Computed values

Formula & Space group & Method & Result \\
\hline
La-Pt-Cu-Ga compound LaPtCuGa2 & P4/nmm & r2SCAN meta-GGA & electric field gradient (EFG) Vzz at lanthanum nuclei 8.44 ×10²¹ V/m²; quadrupole asymmetry parameter for lanthanum 0.00; abs(CQ) for La 42.0 MHz; frequency of the uppermost La NQR line 9.01 MHz; electric field gradient (EFG) Vzz at copper nuclei 2.05 ×10²¹ V/m²; quadrupole asymmetry parameter for copper 0.00 \\
Y-Pd-Al compound YPdAl2 & Cmcm & r2SCAN meta-GGA & electric field gradient (EFG) Vzz at aluminum nuclei 1.96 ×10²¹ V/m²; quadrupole asymmetry parameter for aluminum 0.23; abs(CQ) for Al 6.94 MHz; frequency of the uppermost Al NQR line 2.06 MHz \\
TlBiW2O8 & C2/c & r2SCAN meta-GGA & electric field gradient (EFG) Vzz at tungsten nuclei 29.0 ×10²¹ V/m²; quadrupole asymmetry parameter for tungsten 0.76 \\
Sr-In-Bi compound Sr2InBi2 & Cmc21 & r2SCAN+rVV10 & electric field gradient (EFG) Vzz at indium nuclei 7.58 ×10²¹ V/m²; quadrupole asymmetry parameter for indium 0.70; abs(CQ) for In 141 MHz; frequency of the uppermost In NQR line 22.6 MHz \\